[PBEsol] Fe₃Pd in P3̄m1: net spin moment = 2.08 μB/atom